The etch step (*O)3SiF + H2(g) → (*O)2SiHF + *OH (H2 breaking the Si-O back bond) on amorphous SiO2 with a surface OH density of 4.1 nm⁻² (at the Si that starts bonded to F at 1.58, O at 1.60, O at 1.61 and O at 1.63 Å, whose 1.63 Å bond breaks, 1.45 nm² cell) was studied in transition-state theory on RPBE//r²SCAN+rVV10 (remark: r2SCAN+rVV10 missed its lab check on barriers; one patch of a glass that a learned potential made; one site of one small amorphous model; the reference surface relaxed to a lower form; the surface is metastable, as it has a lower form), where its common logarithm of the rate in s⁻¹ per empty site for crossing the barrier from the gas at 1 Torr and 25 °C equals -38.7, its common logarithm of the rate in s⁻¹ per empty site for crossing the barrier from the gas at 1 Torr and 250 °C equals -20.5 and its common logarithm of the rate in s⁻¹ per empty site for crossing the barrier from the gas at 1 Torr and 600 °C equals -10.8.
Within transition-state theory on rev-vdW-DF2//r²SCAN+rVV10, the reaction Si2H6(g) → SiH3* + SiH3* (dissociative adsorption) at two neighbouring top atoms (bare Si and bare Si) on Si(111) surface with its remaining dangling bonds terminated by H (1.15 nm² cell) (remark: r2SCAN+rVV10 missed its lab check on barriers) is found to have a lg(r/s⁻¹) per free surface site, gas → TS, 1 Torr, 400 °C of 0.8, a lg(r/s⁻¹) per free surface site, gas → TS, 1 Torr, 600 °C of 1.3, a lg(r/s⁻¹) per free surface site, gas → TS, 1 Torr, 800 °C of 1.6, a lg(r/s⁻¹) per free surface site, gas → TS, 1 Torr, 1000 °C of 1.9, a log10(k/s⁻¹) from the adsorbed state at 400 °C of 8.0 and a log10(k/s⁻¹) from the adsorbed state at 600 °C of 8.9.
Within transition-state theory on rev-vdW-DF2//r²SCAN+rVV10, the reaction SiH2Cl2(g) → SiHCl2* + H* (dissociative adsorption; SiHCl2 goes to the As atom and H to the Si atom) at the two atoms of one dimer (bare Si and bare As) on clean silicon (001) surface with a 2×1 reconstruction (2.36 nm² cell) (remark: r2SCAN+rVV10 missed its lab check on barriers) is found to have a lg(r/s⁻¹) per free surface site, gas → TS, 1 Torr, 400 °C of -0.8, a lg(r/s⁻¹) per free surface site, gas → TS, 1 Torr, 600 °C of -0.2, a lg(r/s⁻¹) per free surface site, gas → TS, 1 Torr, 800 °C of 0.2, a lg(r/s⁻¹) per free surface site, gas → TS, 1 Torr, 1000 °C of 0.5, a log10(k/s⁻¹) from the adsorbed state at 400 °C of 6.6 and a log10(k/s⁻¹) from the adsorbed state at 600 °C of 7.8.
Within transition-state theory on HSE06-D3(BJ)//r²SCAN+rVV10, the ligand transfer F* + SiCl2(CH3)2 → Cl* + SiFCl(CH3)2, which hands Cl to a top Mg atom (originally bonded to 5 F) on MgF2(110) (1.58 nm² cell) (remark: r2SCAN+rVV10 missed its lab check on barriers) is found to have a log10 of the pseudo-first-order rate constant in s⁻¹ per free site, from the gas at 1 Torr and 250 °C of 1.3, a log10 of the pseudo-first-order rate constant in s⁻¹ per free site, from the gas at 1 Torr and 350 °C of 1.1, a log10(k/s⁻¹) from the adsorbed state at 150 °C of 0.9, a log10(k/s⁻¹) from the adsorbed state at 250 °C of 3.0 and a log10(k/s⁻¹) from the adsorbed state at 350 °C of 4.4.
Within transition-state theory on RPBE//r²SCAN+rVV10, the etch step (*N)SiF3 + HCOOH(g) → *NH + SiF3(OCHO)(g) (HCOOH breaking the last Si-N back bond; once the site has reacted with 2 HF) on β-Si3N4(0001) with 6.0 NH2 and 6.0 NH per nm² (1.50 nm² cell) (remark: r2SCAN+rVV10 missed its lab check on barriers) is found to have a log10 of the pseudo-first-order rate constant in s⁻¹ per free site, from the gas at 1 Torr and 25 °C of -15.2, a log10 of the pseudo-first-order rate constant in s⁻¹ per free site, from the gas at 1 Torr and 250 °C of -8.7, a log10 of the pseudo-first-order rate constant in s⁻¹ per free site, from the gas at 1 Torr and 600 °C of -5.1, a log10(k/s⁻¹) from the adsorbed state at 25 °C of -6.5 and a log10(k/s⁻¹) from the adsorbed state at 250 °C of 1.0.
Within transition-state theory on RPBE//r²SCAN+rVV10, the reaction SiH4(g) → SiH3* + H* (dissociative adsorption) at the two atoms of one dimer (bare Ge and bare Ge) on clean Ge(001)-(2×1) surface, ε_xx = ε_yy = −3.0% (2.41 nm² cell) (remark: r2SCAN+rVV10 missed its lab check on barriers) is found to have a lg(r/s⁻¹) per free surface site, gas → TS, 1 Torr, 300 °C of -4.5, a lg(r/s⁻¹) per free surface site, gas → TS, 1 Torr, 400 °C of -3.4 and a lg(r/s⁻¹) per free surface site, gas → TS, 1 Torr, 500 °C of -2.5.
Within transition-state theory on ωB97M-V//r²SCAN+rVV10, the reaction Si3H8(g) + H* → SiH3* + Si2H6(g) (exchange with a surface group; the molecule's Si atom gives one of its own H atoms to the leaving group, and takes the surface's) at a surface Ge atom next to Ge on H-covered Si(001)-2×1 (2.36 nm² cell) (remark: not checked against measurements) is found to have a lg(r/s⁻¹) per free surface site, gas → TS, 1 Torr, 400 °C of -9.5, a lg(r/s⁻¹) per free surface site, gas → TS, 1 Torr, 600 °C of -6.9, a lg(r/s⁻¹) per free surface site, gas → TS, 1 Torr, 800 °C of -5.2, a lg(r/s⁻¹) per free surface site, gas → TS, 1 Torr, 1000 °C of -4.1, a log10(k/s⁻¹) from the adsorbed state at 400 °C of -1.8 and a log10(k/s⁻¹) from the adsorbed state at 600 °C of 1.6.
The reaction PH3(g) → PH2* + H* (dissociative adsorption; PH2 goes to the Si atom and H to the C atom) at an atom of a step's edge and a top atom bonded to it (bare C and bare Si) on otherwise H-covered 4H-SiC(0001) with bilayer steps (2.62 nm² cell) was studied in transition-state theory on ωB97M-V//r²SCAN+rVV10 (remark: r2SCAN+rVV10 missed its lab check on barriers), where its lg(r/s⁻¹) per free surface site, gas → TS, 1 Torr, 1100 °C equals 3.2, its lg(r/s⁻¹) per free surface site, gas → TS, 1 Torr, 1350 °C equals 3.3, its lg(r/s⁻¹) per free surface site, gas → TS, 1 Torr, 1600 °C equals 3.3, its log10(k/s⁻¹) from the adsorbed state at 1100 °C equals 9.5, its log10(k/s⁻¹) from the adsorbed state at 1350 °C equals 10.0 and its log10(k/s⁻¹) from the adsorbed state at 1600 °C equals 10.4.
Within transition-state theory on RPBE//r²SCAN+rVV10, the reaction O-Zr(NMe2)3* + H2O → O-Zr(NMe2)2(OH)* + HNMe2 (co-reactant's ligand exchange; following O-H* + Zr(NMe2)4 → O-Zr(NMe2)3* + HNMe2; the grafted Zr is bonded to two O of the surface) on hydroxylated m-ZrO2(-111) with 4.5 bridging OH groups per nm² (1.33 nm² cell) (remark: r2SCAN+rVV10 missed its lab check on barriers; a higher saddle may lie on the way; the barrier may be largely the molecule's release from another site) is found to have a lg(r/s⁻¹) per free surface site, gas → TS, 1 Torr, 200 °C of -4.1, a lg(r/s⁻¹) per free surface site, gas → TS, 1 Torr, 300 °C of -3.1, a lg(r/s⁻¹) per free surface site, gas → TS, 1 Torr, 400 °C of -2.4, a log10(k/s⁻¹) from the adsorbed state at 100 °C of -0.8, a log10(k/s⁻¹) from the adsorbed state at 200 °C of 2.0 and a log10(k/s⁻¹) from the adsorbed state at 300 °C of 3.8.
The reaction AsH3(g) + Cl* → AsH2* + HCl(g) (exchange with a surface group; the molecule's H atom bonds to the surface group's Cl atom, and the rest of the molecule stays on the surface) at a surface In atom on otherwise bare InP(001)(2×4) mixed-dimer surface (a neighbouring P bears H, 2.77 nm² cell) was studied in transition-state theory on RPBE//r²SCAN+rVV10 (remark: not checked against measurements; the barrier may be largely the molecule's release from another site; the products lie above the transition state), where its lg(r/s⁻¹) per free surface site, gas → TS, 1 Torr, 400 °C equals -5.0, its lg(r/s⁻¹) per free surface site, gas → TS, 1 Torr, 550 °C equals -3.7 and its lg(r/s⁻¹) per free surface site, gas → TS, 1 Torr, 700 °C equals -2.8.
Within transition-state theory on rev-vdW-DF2//r²SCAN+rVV10, the reaction O-H* + GaMe3 → O-GaMe2* + CH4 (first ligand exchange) on β-Ga2O3(010), hydroxylated, terminal OH 5.8 nm⁻², bridging OH 5.8 nm⁻² (1.37 nm² cell) (remark: r2SCAN+rVV10 missed its lab check on barriers) is found to have a lg(r/s⁻¹) per free surface site, gas → TS, 1 Torr, 100 °C of 1.5, a lg(r/s⁻¹) per free surface site, gas → TS, 1 Torr, 200 °C of 1.0, a lg(r/s⁻¹) per free surface site, gas → TS, 1 Torr, 300 °C of 0.8, a lg(r/s⁻¹) per free surface site, gas → TS, 1 Torr, 400 °C of 0.7, a log10(k/s⁻¹) from the adsorbed state at 100 °C of 4.3 and a log10(k/s⁻¹) from the adsorbed state at 200 °C of 6.2.
The etch step CF3I(g) → CF3 (on 1 O and 1 Ti) + I (on 1 Ti) (CF3I breaking its C-I bond) on (110) face of rutile TiO2 without adsorbates (1.15 nm² cell) was studied in transition-state theory on r²SCAN+rVV10 (remark: not checked against measurements; sensitive to the slab's thickness), where its log10 of the pseudo-first-order rate constant in s⁻¹ per free site, from the gas at 1 Torr and 25 °C equals -22.4, its log10 of the pseudo-first-order rate constant in s⁻¹ per free site, from the gas at 1 Torr and 250 °C equals -12.1, its log10 of the pseudo-first-order rate constant in s⁻¹ per free site, from the gas at 1 Torr and 600 °C equals -6.5, its log10(k/s⁻¹) from the adsorbed state at 25 °C equals -20.9, its log10(k/s⁻¹) from the adsorbed state at 250 °C equals -6.5 and its log10(k/s⁻¹) from the adsorbed state at 600 °C equals 1.2.
The ligand transfer O* + CF4 → O-CF3* + F*, which hands F to a top Al atom (originally bonded to 3 O) on pristine α-Al2O3(0001) (1.37 nm² cell) was studied in transition-state theory on HSE06-D3(BJ)//r²SCAN+rVV10 (remark: not checked against measurements), where its log10 of the pseudo-first-order rate constant in s⁻¹ per free site, from the gas at 1 Torr and 150 °C equals -17.2, its log10 of the pseudo-first-order rate constant in s⁻¹ per free site, from the gas at 1 Torr and 250 °C equals -13.5, its log10 of the pseudo-first-order rate constant in s⁻¹ per free site, from the gas at 1 Torr and 350 °C equals -10.9, its log10(k/s⁻¹) from the adsorbed state at 150 °C equals -10.2, its log10(k/s⁻¹) from the adsorbed state at 250 °C equals -5.9 and its log10(k/s⁻¹) from the adsorbed state at 350 °C equals -2.9.
Within transition-state theory on rev-vdW-DF2//r²SCAN+rVV10, the reaction SiCl2(g) + Cl* → SiCl3* (insertion in a surface bond) at a surface Si atom on Cl-covered Si(001)-2×1, with one P atom just under the site (2.36 nm² cell) (remark: not checked against measurements) is found to have a lg(r/s⁻¹) per free surface site, gas → TS, 1 Torr, 400 °C of 0.9, a lg(r/s⁻¹) per free surface site, gas → TS, 1 Torr, 600 °C of 1.0, a lg(r/s⁻¹) per free surface site, gas → TS, 1 Torr, 800 °C of 1.1, a lg(r/s⁻¹) per free surface site, gas → TS, 1 Torr, 1000 °C of 1.2, a log10(k/s⁻¹) from the start of the reaction path at 400 °C of 10.0 and a log10(k/s⁻¹) from the start of the reaction path at 600 °C of 10.3.